Crystal, Space group, System, Functional, Remark, E_form [eV]
calcium hafnium oxide CaHfO3, #74, "neutral Hf vacancy defect (Vac_Hf), 30-atom cell, chemical potentials of the pure elements", vdW-DF, doubtful: it includes the strain energy of another functional's geometry, 16.77